{"compound": "RhIn5", "space_group": "I4/mcm", "method": "r2SCAN", "Re(ε) at 633 nm": -3.4, "ε″(633 nm)": 37}
{"compound": "PtCrGeO6", "space_group": "P42nm", "method": "r2SCAN", "E_form [eV atom⁻¹]": -1.53}
{"compound": "LaPt4Si12", "space_group": "Im-3", "method": "r2SCAN", "average volume per atom [Å^3/atom]": 17.3}
{"compound": "Sc2TaCo9", "space_group": "R-3m", "method": "r2SCAN", "E_form [eV atom⁻¹]": -0.09}
{"compound": "Sc3Ti", "space_group": "P63/mmc", "method": "r2SCAN", "density of states at the Fermi energy [per eV per atom]": 1.19}
{"compound": "Pd2AgS", "space_group": "P21/c", "method": "r2SCAN", "plasma energy [eV]": 3.11, "root-mean-square Fermi velocity [×10⁵ m/s]": 3.46, "ρ_0λ product [×10⁻¹⁶ Ω m²]": 19.1, "smallest principal plasma frequency [eV]": 2.79, "maximum Drude plasma frequency [eV]": 3.40, "product of resistivity and electron mean free path along the most favourable axis [×10⁻¹⁶ Ω m²]": 17.0}
{"compound": "Ni4AuZn3", "space_group": "Pmma", "method": "r2SCAN", "E_form [eV atom⁻¹]": -0.15}
{"compound": "Tl3Sn2TaSe6", "space_group": "C2/m", "method": "r2SCAN+rVV10", "minimum Ta–Se interatomic distance [Å]": 2.60, "minimum Sn–Se interatomic distance [Å]": 2.91, "minimum Tl–Se interatomic distance [Å]": 3.17}
{"compound": "VFe2Pt9", "space_group": "P4/mmm", "method": "r2SCAN", "rigidity modulus [GPa]": 102, "E [GPa]": 270, "Poisson's coefficient ν": 0.32, "mass per unit volume [g cm⁻³]": 18.1, "bulk modulus of elasticity [GPa]": 252, "universal elastic anisotropy index": 0.29}
{"compound": "TbNiGe2", "space_group": "Cmcm", "method": "r2SCAN", "V_zz(Ni) [×10²¹ V/m²]": -0.98, "η of the EFG at Ni": 0.26, "magnitude of C_Q(Ni) [MHz]": 3.84, "frequency of the uppermost Ni NQR line [MHz]": 1.94}
{"compound": "Rb2NaIn3Br6", "space_group": "C2/m", "method": "r2SCAN+rVV10", "effective hole mass along a direction tilted 16° from the normal to the a–b plane [m₀]": 2.2, "hole effective mass along the b axis [m₀]": 4.3, "hole effective mass m_h* at 16° from [100] [m₀]": 4.5}
{"compound": "La2Mg3Cu2", "space_group": "C2/m", "method": "r2SCAN", "Im ε_inter at ħω = 0.5 eV": 83, "Im ε_inter at ħω = 0.75 eV": 61, "Im ε_inter at ħω = 1 eV": 47, "Im ε_inter at ħω = 1.25 eV": 31, "Im ε_inter at ħω = 1.5 eV": 24, "Im ε_inter at ħω = 2 eV": 20}
{"compound": "La3GeBi", "space_group": "Cmcm", "method": "r2SCAN+rVV10", "minimum La–Ge interatomic distance [Å]": 2.97, "minimum La–Bi interatomic distance [Å]": 3.38}
{"compound": "Ti5Co4Ni", "space_group": "P4/mmm", "method": "r2SCAN", "n(Ti 3d) per atom summed over filled states": 2.9, "centroid of the occupied Ti 3d PDOS (E_F = 0) [eV]": -2.36, "n(Co 3d) per atom summed over filled states": 7.8, "centroid of the occupied Co 3d PDOS (E_F = 0) [eV]": -2.69, "n(Ni 3d) per atom summed over filled states": 8.8, "centroid of the occupied Ni 3d PDOS (E_F = 0) [eV]": -2.58}
{"compound": "Na2VO(P2O7)", "space_group": "P21/c", "method": "r2SCAN+U", "magnetic moment [μ_B/atom]": 0.04}
{"compound": "MgAuGa3", "space_group": "P21/m", "method": "r2SCAN", "average volume per atom [Å^3/atom]": 18.0}